Calculated properties

cubic CdMg₃Te₄ in P-43m, Pt incorporated on the Cd sublattice (PtCd), alloy with an ordered atomic arrangement | r2SCAN+rVV10 with HSE06 band edges (remark: such peaks were too low in GaN) | vertical emission energy for radiative hole capture by the -1 state 1.39 eV
pair of neutral Ti and Cs atoms in vacuum, lowest-energy state found, zero impact parameter, as a function of c.m. collision energy | scalar-relativistic CCSD(T) (remark: not checked against measurements) | closest-approach distance at 3 eV 2.122 Å | closest-approach distance at 10 eV 1.792 Å | closest-approach distance at 100 eV 1.158 Å | closest-approach distance at 300 eV 0.881 Å | closest-approach distance at 1000 eV 0.616 Å | closest-approach distance at 3000 eV 0.4326 Å
cubic O₃Y₂, Zn incorporated on the Y sublattice (ZnY), charge +1, spin 1, on the Y site with 6 O at a mean 2.28 Å, about C2 symmetry, nucleus: Y with 6 O at 2.23 to 2.36 Å, 2.36 Å from the atom with the most spin, mean of 2 alike | r2SCAN on HSE06 geometries (remark: a lower, rearranged state exists) | Voronoi spin population of the atom -0.007 electrons
AlN, Li–Sc defect pair (LiAl–ScAl), charge -1, spin 1/2, about Cs symmetry, nucleus: Al with 4 N at 1.88 to 1.91 Å, 2.92 Å from the atom with the most spin | r2SCAN on HSE06 geometries (remark: the isotropic part lacks core polarization) | isotropic ²⁷Al HFCC 7.13 MHz | ²⁷Al anisotropic hyperfine constant b (A∥ = a + 2b) 0.31 MHz
In-Zn-O in the amorphous phase (In:Zn at. ratio 1:3), O atom (bonded to 2 In and 2 Zn; 3.28 Å from the defect) at an O vacancy with one H 2.5 Å away (charge -1; as H on metal; the missing O was bonded to 1 In and 3 Zn; the metals nearest to the vacant site are Zn at 1.5 Å, Zn at 1.7 Å, In at 2.1 Å, Zn at 2.1 Å and Zn at 3.1 Å) | r²SCAN (remark: such values missed their lab check; a learned potential made the glass; it may ionize in a larger cell; metals trap two of the electrons, and in HSE06 such forms are almost never as stable as charge +1) | ¹⁷O quadrupole coupling C_Q (eQV_zz/h) -3.13 MHz | quadrupole asymmetry parameter η 0.48
reaction Cu(cyclo[CH2CH2CHCHCH2CHCHCH])(hfac)* → Cu(hfac)* + cyclo[CH2CH2CHCHCH2CHCHCH]* on Al/Cu-terminated η2-CuAl(001) (axes b < c < a), hfac: hexafluoroacetylacetonate | harmonic transition-state theory on optB88-vdW//rev-vdW-DF2 (remark: the same calculation in rev-vdW-DF2 missed its lab check on barriers; no saddle, and the path may rise further) | log10 of the site-normalized backward rate constant in s⁻¹ at unit coverages, 300 °C 10.1
In-Zn-O in the amorphous phase (In:Zn at. ratio 1:1), O atom (of a hydroxyl; neighbours Zn at 1.98 Å (which has 4 O), In at 2.15 Å (5 O), Zn at 2.20 Å (4 O); H at 1.004 Å; 1.0 Å from the defect) at interstitial H (charge +1; as a hydroxyl; nearest metals Zn at 2.5 Å, Zn at 2.5 Å, In at 2.6 Å, Zn at 2.9 Å and Zn at 2.9 Å) | HSE06 ΔSCF on r2SCAN geometries (remark: a learned potential made the glass; without the cell's charged background, about 0.2 eV higher per unit of positive charge) | O 1s core-level binding energy shift relative to the O average in the defect-free film 1.98 eV
trigonal CW₂ in P-31m, Na diffusing by the vacancy mechanism, replacing tungsten, with a tungsten-site vacancy as its partner | optB86b-vdW on r2SCAN geometries (remark: not checked against measurements; activation energies built on it missed their lab check) | activation energy for migration in three dimensions 3.51 eV | peak energy of the highest impurity–vacancy exchange step, measured from the most strongly bound impurity–vacancy pair 3.36 eV
single Ni adatom at a densely packed step edge of Cu(100) | PBEsol (remark: the same calculation in r2SCAN+rVV10 missed its lab check on metal adatoms) | atomic adsorption energy at the ascending step edge, relative to the free atom (negative if bound) -4.596 eV
elementary step Ru(cyclo[CH₂CHCHCHCHCH])(C₆H₆)(ads) → Ru(C₆H₆)(ads) + cyclo[CH₂CHCHCHCHCH](ads) on the Ru(0001) surface | harmonic transition-state theory on r2SCAN+rVV10//rev-vdW-DF2 (remark: the same calculation in rev-vdW-DF2 missed its lab check on barriers; an adsorbate's ring lies on the surface, and has nearly left its metal; the barrier may be far too high, as the path may not begin at the reactant's lowest pose) | log10(kf/s⁻¹) at 200 °C 1.7 | log10(kf/s⁻¹) at 300 °C 4.0 | log10(kf/s⁻¹) at 400 °C 5.5
In-Ga-O in the amorphous phase (In:Ga at. ratio 2:1), In atom (bonded to 5 O; to 6 O without the defect; 1.80 Å from the defect) at an O vacancy (charge +2; the missing O was bonded to 4 In; nearest metals In at 1.8 Å, In at 2.3 Å, In at 2.5 Å, In at 2.8 Å and Ga at 3.5 Å) | LAK on r2SCAN geometries (remark: such values missed their lab check, which had only other elements; a learned potential made the glass; includes a lasting rearrangement of the glass) | ¹¹⁵In quadrupolar coupling constant C_Q 192 MHz
amorphous In₂O₃ (a-In₂O₃), O atom (bonded to 5 In; 2.93 Å from the defect) at an O vacancy with one H 2.1 Å away (charge -1; as H on metal; the missing O was bonded to 3 In; the metals nearest to the vacant site are In at 1.6 Å, In at 1.8 Å, In at 2.1 Å, In at 3.6 Å and In at 3.8 Å) | HSE06 on r2SCAN geometries (remark: such values missed their lab check; a learned potential made the glass; it may ionize in a larger cell; metals trap two of the electrons, and in HSE06 such forms are almost never as stable as charge +1) | ¹⁷O quadrupole coupling C_Q (eQV_zz/h) 1.47 MHz